HfSiC2 in R3m, +1.5% biaxial strain in the (0001) plane; PBE; strain normal to the (0001) plane: -0.788 %